Relaxed structures from a DFT study of these cases:
- an O dangling bond (backed by one Si) with Cl in place of the O near the interface of amorphous SiO2 on monolayer MoS2
- an O dangling bond (backed by one Si) near the interface of amorphous SiO2 on monolayer MoS2

They can include metastable forms and reference structures, such as a clean host or a free molecule. Learned potentials proposed many of the starting structures, and made any amorphous part.

A periodic cell (ClH7Mo16O85S32Si41), relaxed in r2SCAN+rVV10:
182
Lattice="12.6898 0 0 0 10.9897 0 0 0 22.2049" pbc="T T T"
S 2.529 2.726 1.493
S 5.705 2.72 1.491
S 8.879 2.713 1.488
S 12.051 2.718 1.488
S 0.948 5.472 1.492
S 4.117 5.467 1.499
S 7.285 5.457 1.496
S 10.465 5.466 1.49
S 2.54 8.214 1.525
S 5.703 8.214 1.49
S 8.88 8.224 1.494
S 12.035 8.209 1.507
S 0.943 10.963 1.501
S 4.113 10.962 1.495
S 7.288 10.961 1.491
S 10.465 10.955 1.49
Mo 4.119 1.809 3.045
Mo 7.292 1.803 3.047
Mo 10.464 1.8 3.047
Mo 8.88 4.543 3.045
Mo 12.05 4.553 3.043
Mo 7.295 7.299 3.039
Mo 5.704 10.046 3.049
Mo 8.874 10.043 3.049
Mo 0.947 1.806 3.051
Mo 5.701 4.547 3.053
Mo 2.532 4.554 3.055
Mo 0.938 7.295 3.057
Mo 4.129 7.294 3.06
Mo 10.455 7.295 3.053
Mo 12.047 10.043 3.056
Mo 2.531 10.055 3.063
S 2.534 2.72 4.609
S 5.705 2.717 4.607
S 8.88 2.715 4.606
S 12.05 2.728 4.59
S 0.939 5.464 4.613
S 4.121 5.464 4.616
S 7.295 5.466 4.601
S 10.459 5.46 4.6
S 2.529 8.212 4.609
S 5.722 8.211 4.6
S 8.867 8.21 4.605
S 12.04 8.209 4.617
S 0.94 10.969 4.617
S 4.122 10.977 4.602
S 7.289 10.963 4.607
S 10.453 10.954 4.595
O 11.033 1.428 7.127
H 11.72 6.743 7.169
H 10.763 0.575 7.482
Cl 4.169 9.134 7.487
H 10.129 8.349 7.646
O 10.948 4.011 7.673
O 9.593 9.159 7.703
O 10.966 6.689 7.767
O 0.584 2.743 7.912
Si 11.64 2.6 8.049
O 7.074 9.827 8.008
Si 10.802 5.311 8.634
Si 5.589 10.082 8.585
O 5.213 0.656 8.663
Si 8.342 9.088 8.72
O 3.052 2.165 8.856
O 7.958 7.574 9.133
Si 1.499 2.363 9.207
O 9.312 5.339 9.252
Si 4.506 1.838 9.505
O 5.475 3.117 9.454
O 6.591 5.397 9.488
O 11.35 2.285 9.634
O 11.978 5.208 9.74
O 0.877 0.951 9.783
Si 7.999 6.121 9.805
O 5.58 9.432 10.057
O 8.682 9.869 10.091
O 1.275 3.513 10.347
Si 5.507 4.501 10.282
O 4.016 5.11 10.263
O 1.641 6.11 10.443
O 11.144 10.78 10.416
Si 12.09 1.103 10.469
Si 0.56 4.928 10.691
O 3.759 7.635 10.68
Si 3.134 6.208 11.043
Si 9.639 10.721 11.037
O 9.066 1.256 11.132
O 4.351 1.509 11.081
Si 4.51 8.95 11.16
O 8.074 6.086 11.425
O 3.395 10.103 11.37
O 5.842 4.367 11.87
O 12.38 1.504 12.014
O 10.524 5.984 12
Si 3.69 0.505 12.155
O 9.098 3.675 12.201
O 0.16 5.028 12.276
O 6.937 2.137 12.42
Si 8.561 2.155 12.383
Si 9.107 5.299 12.378
O 5.369 8.721 12.516
O 0.679 10.104 12.516
O 9.654 10.096 12.54
O 2.313 1.165 12.673
O 3.111 5.999 12.66
O 12.478 7.636 12.755
Si 0.782 0.695 12.896
Si 11.851 6.153 12.905
Si 6.025 3.306 13.067
O 4.73 0.121 13.344
Si 0.645 8.798 13.467
Si 5.722 9.855 13.629
O 7.25 10.343 13.57
O 9.028 1.343 13.727
O 4.617 2.804 13.7
O 2.168 8.256 13.688
Si 8.809 10.71 13.797
O 8.838 5.616 13.929
Si 2.749 6.777 14.035
O 6.847 3.914 14.335
O 0.398 0.904 14.441
O 11.382 6.003 14.454
O 1.57 6.041 14.9
O 4.106 6.888 14.928
O 0.015 9.302 14.89
Si 9.88 6.055 15.08
O 5.462 9.195 15.069
Si 4.022 2.872 15.213
O 2.772 3.861 15.207
O 9.334 10.098 15.18
O 9.311 7.492 15.55
Si 0.237 10.756 15.585
O 3.534 1.423 15.726
Si 6.729 3.697 15.938
Si 4.763 7.997 15.902
Si 1.769 4.846 15.985
O 5.151 3.458 16.23
O 9.892 5.006 16.308
Si 9.224 8.924 16.284
O 7.556 2.377 16.417
O 1.605 10.724 16.439
O 11.727 0.249 16.508
O 0.471 3.977 16.467
O 7.332 4.944 16.789
O 3.597 8.672 16.797
O 5.891 7.419 16.933
Si 2.641 0.862 16.952
O 7.835 9.154 17.115
O 2.426 5.458 17.341
O 10.502 8.958 17.254
Si 8.807 4.941 17.51
O 9.569 1.153 17.591
O 1.846 2.07 17.67
Si 8.321 2.131 17.84
Si 0.578 3.079 17.843
Si 11.126 0.87 17.865
O 3.611 0.114 18.001
Si 6.644 8.436 17.977
O 11.937 2.238 18.199
Si 3.821 9.505 18.173
O 8.903 3.565 18.352
O 9.119 6.199 18.446
O 5.419 9.37 18.553
O 12.646 8.563 18.733
Si 11.125 9.127 18.736
H 6.749 0.821 18.794
Si 2.088 5.281 18.935
O 7.31 1.579 18.972
O 0.953 4.106 19.038
O 11.219 10.732 19.038
O 2.696 8.954 19.191
O 7.378 7.85 19.294
H 3.912 4.131 19.543
O 1.517 6.642 19.553
Si 8.86 7.254 19.648
Si 1.288 8.237 19.618
O 10.079 8.337 19.706
O 3.424 4.924 19.772
O 8.847 6.549 21.091
O 0.9 8.755 21.093
H 8.077 6.047 21.376
H 1.586 8.709 21.772

A periodic cell (ClH7Mo16O85S32Si41), relaxed in HSE06+D3(BJ):
182
Lattice="12.6898 0 0 0 10.9897 0 0 0 22.2049" pbc="T T T"
S 0.909 0.011 1.529
S 4.078 0.011 1.525
S 7.252 0.009 1.519
S 10.429 0.003 1.517
S 2.494 2.764 1.524
S 5.669 2.758 1.522
S 8.843 2.75 1.517
S 12.016 2.755 1.517
S 0.914 5.508 1.521
S 4.081 5.504 1.529
S 7.249 5.493 1.525
S 10.43 5.502 1.518
S 12.002 8.247 1.531
S 5.667 8.252 1.519
S 8.845 8.261 1.519
S 2.506 8.252 1.556
Mo 7.26 7.336 3.045
Mo 0.912 1.843 3.06
Mo 4.083 1.846 3.057
Mo 7.256 1.84 3.057
Mo 10.428 1.837 3.054
Mo 2.496 4.591 3.066
Mo 5.666 4.585 3.064
Mo 8.845 4.581 3.053
Mo 12.015 4.591 3.051
Mo 0.902 7.332 3.064
Mo 4.094 7.331 3.069
Mo 10.421 7.333 3.058
Mo 2.495 10.093 3.072
Mo 5.669 10.084 3.059
Mo 8.838 10.08 3.055
Mo 12.012 10.081 3.062
S 0.904 0.016 4.605
S 4.087 0.024 4.593
S 7.255 0.009 4.596
S 10.418 0.001 4.581
S 2.497 2.757 4.6
S 5.671 2.754 4.599
S 8.845 2.752 4.594
S 12.014 2.766 4.577
S 0.902 5.502 4.601
S 4.085 5.501 4.606
S 7.261 5.505 4.59
S 10.424 5.498 4.587
S 2.492 8.249 4.596
S 5.689 8.247 4.587
S 8.833 8.247 4.589
S 12.005 8.247 4.601
O 11 1.453 7.109
H 11.749 6.745 7.173
H 10.776 0.584 7.446
Cl 4.144 9.144 7.448
H 10.089 8.283 7.65
O 10.948 4.017 7.68
O 9.547 9.087 7.685
O 10.992 6.69 7.761
O 0.572 2.73 7.895
Si 11.631 2.601 8.038
O 7.046 9.799 7.99
O 5.195 0.648 8.639
Si 10.811 5.321 8.631
Si 5.563 10.073 8.555
Si 8.31 9.065 8.713
O 3.039 2.156 8.847
Si 1.486 2.352 9.188
O 9.322 5.367 9.242
O 7.917 7.572 9.182
Si 4.489 1.819 9.494
O 5.463 3.093 9.465
O 6.611 5.351 9.501
O 11.349 2.269 9.619
O 11.984 5.218 9.736
O 0.866 0.938 9.756
Si 7.999 6.107 9.821
O 5.543 9.425 10.023
O 8.671 9.889 10.05
O 1.259 3.5 10.325
Si 5.515 4.473 10.294
O 4.036 5.101 10.271
O 1.658 6.086 10.434
O 11.131 10.775 10.41
Si 12.087 1.089 10.452
Si 0.564 4.92 10.679
O 3.767 7.614 10.695
Si 3.143 6.187 11.047
Si 9.622 10.717 11.018
O 9.058 1.251 11.131
O 4.329 1.469 11.061
Si 4.512 8.936 11.151
O 8.083 6.049 11.437
O 3.386 10.07 11.383
O 5.839 4.338 11.88
O 12.391 1.478 11.994
O 10.527 5.963 12.005
Si 3.682 0.476 12.149
O 9.12 3.654 12.222
O 0.165 5.023 12.261
Si 8.575 2.14 12.394
Si 9.119 5.275 12.392
O 6.956 2.136 12.453
O 5.405 8.728 12.485
O 0.683 10.077 12.518
O 9.621 10.07 12.508
O 2.311 1.133 12.675
O 3.105 5.973 12.66
O 12.463 7.624 12.76
Si 0.78 0.668 12.886
Si 11.854 6.136 12.901
Si 6.041 3.301 13.091
O 4.73 0.107 13.329
Si 0.641 8.774 13.468
Si 5.725 9.848 13.616
O 7.248 10.341 13.592
O 9.052 1.312 13.721
O 4.644 2.791 13.733
O 2.151 8.211 13.692
Si 8.813 10.686 13.785
O 8.858 5.598 13.94
Si 2.746 6.742 14.036
O 0.376 0.884 14.423
O 6.856 3.926 14.351
O 11.398 5.974 14.449
O 1.59 5.995 14.913
O 4.109 6.868 14.911
O 0.025 9.287 14.889
O 5.442 9.177 15.042
Si 9.904 6.036 15.085
Si 4.059 2.859 15.246
O 2.797 3.826 15.241
O 9.352 10.062 15.155
O 9.345 7.472 15.552
Si 0.259 10.741 15.571
O 3.599 1.411 15.773
Si 4.765 7.977 15.88
Si 6.754 3.699 15.952
Si 1.79 4.812 16.005
O 5.182 3.463 16.253
O 9.92 5.001 16.321
Si 9.238 8.905 16.272
O 7.578 2.373 16.414
O 1.649 10.715 16.381
O 11.777 0.222 16.53
O 0.498 3.939 16.488
O 7.368 4.931 16.809
O 3.605 8.636 16.788
O 5.903 7.401 16.895
Si 2.669 0.83 16.956
O 7.84 9.131 17.084
O 10.499 8.951 17.26
O 2.435 5.43 17.359
Si 8.843 4.918 17.525
O 9.602 1.142 17.557
O 1.858 2.018 17.68
Si 8.353 2.109 17.824
Si 11.148 0.848 17.866
Si 0.604 3.038 17.858
Si 6.653 8.408 17.945
O 3.605 0.06 18.015
O 11.96 2.209 18.215
Si 3.825 9.453 18.17
O 8.938 3.534 18.347
O 9.156 6.15 18.489
O 5.425 9.323 18.537
Si 11.122 9.113 18.74
H 6.786 0.794 18.773
O 12.644 8.557 18.752
Si 2.091 5.259 18.949
O 7.354 1.542 18.956
O 11.21 10.716 19.043
O 0.989 4.057 19.055
O 2.701 8.89 19.179
O 7.393 7.815 19.251
O 1.479 6.607 19.548
H 3.939 4.162 19.576
Si 1.285 8.205 19.623
Si 8.865 7.235 19.652
O 10.078 8.321 19.704
O 3.43 4.942 19.795
O 8.819 6.574 21.112
O 0.931 8.719 21.103
H 8.044 6.089 21.402
H 1.613 8.64 21.779
